We ran PBE on a two-dimensional crystal of ordered AlSe<sub>0.5</sub>S<sub>0.5</sub> (strained -1% along both in-plane axes) and found that its calculated band gap E<sub>g</sub> is 2.09 eV.
When CsCdI2Br (space group Pmmm) (+2.4% uniaxial strain along [010], other dimensions held) is calculated with HSE06@PBE, the calculated band gap E<sub>g</sub> is 2.23 eV.